Compound, Symmetry, Case, Method, Remark, Result
AgFe2O4, P2/m, -, r2SCAN+U, -, theoretical band gap 0.00 eV
Cs3As7, R3, -, r2SCAN+rVV10, -, density 3.93 g/cm^3; decomposition energy (negative if stable) 63 meV per atom; E_coh 2.81 eV/atom
LiFeI4, P-42c, -, r2SCAN+U, -, magnetization M 0.00 Bohr magnetons per atom
BeHPO4·H2O, Cc, -, r²SCAN, -, theoretical band gap 6.19 eV
Pb2ReTcO6, Imma, -, r²SCAN, -, density 9.37 g/cm^3; decomposition energy (negative if stable) 15 meV per atom; E_coh 5.13 eV/atom; DOS(E_F) 0.16 per eV per atom
Lu2SnBr8, C2/m, -, optB86b-vdW, -, density 5.02 g/cm^3; decomposition energy (negative if stable) 44 meV per atom
EuIr2, P6_3/mmc, -, r²SCAN, -, atomic volume 18.4 A^3/atom
AcPtAl, P4/nmm, compare: elements, RPBE, -, volume calculated with the RPBE functional 25.23 A^3/atom; energy of formation E_f at the RPBE level -0.948 eV/atom
Sr2NiSbO6, I4/m, -, r²SCAN, -, density 6.21 g/cm^3; decomposition energy (negative if stable) 38 meV per atom; E_coh 4.94 eV/atom
CuCdO2Br, Cmcm, -, r2SCANh, -, theoretical band gap 1.68 eV
ZrNb2B4, Immm, -, PBE, -, density 6.94 g/cm^3; decomposition energy (negative if stable) 21 meV per atom; E_coh 7.33 eV/atom; DOS(E_F) 0.16 per eV per atom
PbCN2, R3, -, r2SCAN+rVV10, the crystal is unstable, energy liberated on incorporation of O2 5.39 eV per molecule
Rb2ReF6, Fm-3m, -, r2SCAN+rVV10, -, largest site-resolved magnetic moment 1.46 μB; magnetic polarization J 0.00 T; energy change from FM to the most stable non-FM ordering -1 meV per magnetic atom
Na2PtH6, Fm-3m, -, HSE06, -, ΔH_f -0.42 eV/atom
K4TlI5, C222_1, -, PBE, -, atomic volume 46.2 A^3/atom
Zr2Cu8Be9, R-3m, -, PBE, -, ΔH_f -0.18 eV/atom